formula & functional & remark & length of the C–N bond in the adsorbed state [Å] \\
\hline
Al(N(CH3)2)(CH3)2 adsorbed on Al-terminated D023-ZrAl3(110) & rev-vdW-DF2 & some starts fell apart, so it may be short-lived & 1.48 \\